Calculated properties

orthorhombic RuNiCu (Fmm2) / DFT-LDA / average DOS within approximately ±0.2 eV of the Fermi level: 1.431 states/eV per atom / average electron speed at the Fermi level: 2.596 10⁵ m/s
trigonal ordered Sn₀.₁₂₅Ge₀.₇₅Si₀.₁₂₅ (P3m1), uniaxially strained by +1.5% along [0001] / GFN1-xTB (tight binding) / E_strain: 1.802 meV atom⁻¹ / uniaxial normal stress (compression negative): 1.533 GPa
monoclinic ScY₂AlO₆ (Cm) / DFT (PBE) / volume per atom: 14 Å3/atom
tetragonal lutetium tantalate (P-4m2) / revPBE (remark: doubtful: it includes the strain energy of another functional's geometry) / heat of formation: -2.8 eV/atom
orthorhombic InB₇N₈ (Amm2) / DFT-LDA (remark: doubtful: it includes the strain energy of another functional's geometry) / heat of formation: -1.0 eV/atom
rhombohedral CdB₂TiO₆ (R-3) / MACE-MPA-0 (machine-learned potential) / heat of formation: -2.5 eV/atom
InScN2 (Cm), on the lattice of InGaN2 / DFT (PBEsol) / GH: 29.57 GPa / isotropic Young's modulus in the Voigt–Reuss–Hill (VRH) scheme: 84.66 GPa
orthorhombic ZrNbSi₂ (Immm) / DFT (PBEsol) / lowest Γ-point phonon frequency excluding acoustic modes (imaginary reported as negative): 79.71 cm⁻¹
Sc3Zn2CdGa3O12 (Cm), -1% uniaxial strain along [010] / HSE06 hybrid DFT / theoretical Eg: 3.9 eV
rhombohedral HgB₂ZrO₆ (R-3) / revTPSS (remark: doubtful: it includes the strain energy of another functional's geometry) / heat of formation: -2.2 eV/atom
trigonal FeIr₃Ni₂Si₃ (P3m1) / MACE-MPA-0 (machine-learned potential) / volume per atom: 14 Å3/atom
cubic Li₆AsPO₈ (P23) / HSE06@PBE / theoretical smallest valence-to-conduction band gap at the same k-point: 6.377 eV
CuSn4 (Ccce) / TPSS / average DOS within approximately ±0.2 eV of the Fermi level: 0.428 states/eV per atom
monoclinic AuInCl₄ (C2/m), pressurized to 2 GPa / PBE+D3(BJ) / volume per atom: 23 Å3/atom
trigonal CrTi₄NbN₆ (P-3m1) / HSE06 hybrid DFT / largest on-site spin moment: 2.627 Bohr magnetons
orthorhombic B₃As₂Sb (Imm2), keeping the B₃P₂Sb lattice / DFT (PBE) / GH: 125.1 GPa / isotropic Young's modulus in the Voigt–Reuss–Hill (VRH) scheme: 307.4 GPa / VRH Poisson's ratio: 0.228 / vL (polycrystal): 7.594 km/s / speed of sound (shear waves, polycrystal): 4.506 km/s